{"formula": "titanium niobium nitride Ti3NbN4", "sg": "R-3m", "xc": "GGA-PBEsol", "atomic volume [A^3/atom]": 9.6}
{"formula": "EuTl3Sb2As", "sg": "P6_3/mmc", "xc": "PBE+U", "atomic volume [A^3/atom]": 35.2}